DFT results

With DFT (r2SCAN), we obtain for Rb2TiO3 [Cmce] a ΔE(VB1–VB2) of 0.00 eV. Calculations on TaIrSn [F4̄3m] with r²SCAN shifted to the HSE06 gap yield a direct contribution to the absorption coefficient at 589 nm of 0.00 per μm and a maximum theoretical PV efficiency for a 0.5-micrometer-thick absorber (direct absorption only) of 9.8 %. Calculations on RbGdS₂ [R3̄m] with r²SCAN+rVV10 yield a bulk modulus B of 47 GPa. Calculations on Mg₂VBr₆ [C2/m] with r²SCAN+U+rVV10 yield a cell volume per atom of 26.3 A^3/atom. With r²SCAN+rVV10, we obtain for C₁₀H₁₆N₂S₄ [P1̄] a me* at 7° from b of 3.4 mₑ and an electron m* at 16° relative to the a–b plane normal of 11 mₑ. With DFT (r2SCAN), we obtain for PbPt2O4 [P-1] a stiffness matrix element C11 of 145 GPa, a stiffness matrix element C12 of 73.9 GPa, a stiffness matrix element C13 of 56.0 GPa, a stiffness matrix element C22 of 246 GPa, a stiffness matrix element C23 of 81.2 GPa and a stiffness matrix element C33 of 210 GPa. With DFT (r2SCAN), we obtain for TiVWAl [F4̄3m] an electron occupation of the 3p subshell per aluminum atom of 2.6 and a DOS-weighted average of E − EF over occupied Al 3p states of -3.00 eV. Calculations on Ti₆C₅ [C2/m] with DFT (r2SCAN) yield an electron occupation of the 3d subshell per titanium atom of 2.7, a DOS-weighted average of E − EF over occupied Ti 3d states of -2.82 eV, an electron occupation of the 2p subshell per carbon atom of 3.4 and a DOS-weighted average of E − EF over occupied C 2p states of -3.23 eV.